Computed values

[DFT (r2SCAN)] Pd2Ba5Na (No. 71): mean Bader charge (Na) = -0.28 e, mean Bader charge (Ba) = 0.78 e, mean Bader charge (Pd) = -1.82 e
[DFT (r2SCAN)] CaNb2Ru3 (P4/mmm): volume = 17.2 Å³/atom
[r²SCAN+rVV10] K2Na2ZnAs2 (R-3m): electron density of states mass = 0.24 m_e, effective density of conduction states at 300 K = 3e+18 per cm³, distance to the next conduction band = 2.16 eV, hole mass = 3.4 m_e, hole density of states mass = 5.6 m_e, effective density of valence states at 300 K = 3.4e+20 per cm³
[DFT (r2SCAN)] Al2IrSr (No. 160): formation energy = -0.68 eV/atom
[DFT (r2SCAN)] CuCa4 (No. 221): electrons per atom (filled shells, Cu 3d) = 9.9, band centre from the Fermi level (filled shells, Cu 3d) = -3.34 eV
[DFT (r2SCAN)] Sm9Sb5O5 (No. 85): colour CIELAB (L*) = 66, colour CIELAB (a*) = -4, colour CIELAB (b*) = 0.00, colour CIELAB (C*) = 4
[DFT (r2SCAN)] RhMg6 (No. 63): states at the Fermi level per eV per atom of its element (Rh 4d) = 0.42
[DFT (r2SCAN)] Sr2SnO8H8 (No. 14): formation energy = -1.70 eV/atom
[DFT (r2SCAN)] Ga7AgEu2 (No. 115): nearest neighbours (Ga–Ga) = 2.48 Å, nearest neighbours (Ag–Ga) = 2.61 Å, nearest neighbours (Eu–Ga) = 3.29 Å
[DFT (r2SCAN)] IrBaGe3 (No. 107): permittivity at 633 nm (ε1) = -5.0, permittivity at 633 nm (ε2) = 12
[DFT (r2SCAN)] Co5MoTi4 (No. 123): elastic constant (C11) = 275 GPa, elastic constant (C12) = 114 GPa, elastic constant (C13) = 125 GPa, elastic constant (C33) = 276 GPa, elastic constant (C44) = 98.0 GPa, elastic constant (C66) = 99.0 GPa
[DFT (r2SCAN)] NiSiAsO (No. 129): net magnetic moment = 0.00 μB/atom
[DFT (r2SCAN)] CmAsS (No. 11): net moment = 0.00 μB per formula unit
[hybrid DFT (HSE06)] SnYCsCl6 (No. 149): calculated least direct gap = 4.82 eV, calculated band gap with spin-orbit coupling = 4.59 eV, calculated least direct gap with spin-orbit coupling = 4.59 eV
[DFT (r2SCAN)] Ag3La (No. 59): interband ε2 (3 eV) = 5.6, interband ε2 (5 eV) = 7.5
[DFT (r2SCAN)] TiInCuS3 (No. 63): plasma frequency = 0.31 eV, rms Fermi velocity = 1.98 ×10⁵ m/s, lowest plasma frequency = 0.26 eV, highest plasma frequency = 0.38 eV, resistivity times mean free path along best axis = 826 ×10⁻¹⁶ Ω m²